Y3Pd2Sn3 (P31m), Pt_{Pd}, site fraction 1/6 | r²SCAN | density of electronic states g(E) within roughly 0.4 eV on either side of the Fermi level: 0.464 states/eV per atom
MnFe3PdNi (Pm) | PBEsol (remark: doubtful) | density of electronic states g(E) within roughly 0.4 eV on either side of the Fermi level: 1.039 states/eV per atom | spin polarization near the Fermi level: -10.30 %
Hf3Zr3Nb2N8 (C2/m), neutral C interstitial, 48-atom cell | r2SCAN+SOC | density of electronic states g(E) within roughly 0.4 eV on either side of the Fermi level: 0.296 states/eV per atom
Sr2Cu3Al6 (P31m), N_{i}⁰, 33 atoms/cell | HSE06 | density of electronic states g(E) within roughly 0.4 eV on either side of the Fermi level: 0.343 states/eV per atom